Simulation summary

Calculations on N replacing O near the interface of an amorphous SiO2 layer on amorphous InGaZnO4 (6.5 Å into the amorphous InGaZnO4 from interface 1, at a site bonded to 1 Ga + 1 In + 1 Zn) with r²SCAN (remark: one site in one model; the glass itself may hold the carrier; includes a wider rearrangement of the stack; not converged with the cell's size; an unsure charge correction; the same calculation in HSE06 missed its lab check) yield a (+4/-1) charge transition level above the a-InGaZnO4 VBM of 1.23 eV.